First-principles data

We ran HSE06 on Ga1 In1 Y1 (No. 156) (remark: doubtful: it relaxed to a cell whose proportions differ from the given one's by over 8%) and found that its stiffness matrix element C13 is 53.49 GPa, its stiffness matrix element C33 is 45.19 GPa, its stiffness matrix element C44 is 55.77 GPa, its ν$_{VRH}$ is 0.255, its v$_{L}$ (polycrystal) is 3.886 km s⁻¹ and its polycrystalline shear wave velocity is 2.230 km s⁻¹.
We ran HISS on NbAu (P4/mmm) and found that its stiffness matrix element C13 is 149.7 GPa, its stiffness matrix element C33 is 319.6 GPa, its stiffness matrix element C44 is 128.1 GPa, its ν$_{VRH}$ is 0.312, its v$_{L}$ (polycrystal) is 4.756 km s⁻¹ and its polycrystalline shear wave velocity is 2.486 km s⁻¹.
When As1 Hf2 P1 Rh2 (No. 115) is calculated with PBEsol, the stiffness matrix element C13 is 144.6 GPa, the stiffness matrix element C33 is 231.2 GPa, the stiffness matrix element C44 is 74.56 GPa, the ν$_{VRH}$ is 0.345, the v$_{L}$ (polycrystal) is 4.910 km s⁻¹ and the polycrystalline shear wave velocity is 2.390 km s⁻¹.
We ran PBEsol on As2 Ga5 P2 Sb1 (No. 119) and found that its stiffness matrix element C13 is 49.90 GPa, its stiffness matrix element C33 is 111.0 GPa, its stiffness matrix element C44 is 53.04 GPa, its ν$_{VRH}$ is 0.246, its calculated Vickers hardness (empirical relation) is 6.499 GPa and its v$_{L}$ (polycrystal) is 5.054 km s⁻¹.